formula, symmetry, system, theory, result
As1 In2 Sb1, P4/nmm, -, r²SCAN, density of states within about 0.2 eV of the Fermi level 0.370 states/eV per atom
Ga2 La1 Sc1, P4/mmm, -, HSE06, density of states within about 0.2 eV of the Fermi level 0.442 states/eV per atom; mean Fermi velocity 5.129 10⁵ m/s
Rh, R-3m, -, r2SCAN+SOC, density of states within about 0.2 eV of the Fermi level 1.488 states/eV per atom; energy relative to the fcc structure 31.43 meV/atom
Ba2 Na1 Sr1, P4mm, lattice fixed to that of Ba2SrCa, LDA, density of states within about 0.2 eV of the Fermi level 1.123 states/eV per atom; mean Fermi velocity 2.819 10⁵ m/s
Al1 Pd2 Y1, P63/mmc, 3 GPa, HSE12, density of states within about 0.2 eV of the Fermi level 0.426 states/eV per atom
TaRu2Ge, Fm-3m, -, PBEsol, "density of states within about 0.2 eV of the Fermi level 1.345 states/eV per atom; mean Fermi velocity 2.019 10⁵ m/s; Drude plasma energy (mean over directions) 3.842 eV; resistivity times mean free path, ρλ (mean over directions) 9.988 10⁻¹⁶ Ω m²"
Nb1 Ta1 Ti1, I4mm, -, PBEsol, "density of states within about 0.2 eV of the Fermi level 1.792 states/eV per atom; mean Fermi velocity 3.237 10⁵ m/s; Drude plasma energy (mean over directions) 6.239 eV; Drude plasma energy (in the basal plane) 6.736 eV; Drude plasma energy (along c) 5.102 eV; resistivity times mean free path, ρλ (mean over directions) 4.977 10⁻¹⁶ Ω m²"
Al1 As3 N3 P1, P3m1, -, r2SCAN+rVV10, density of states within about 0.2 eV of the Fermi level 0.239 states/eV per atom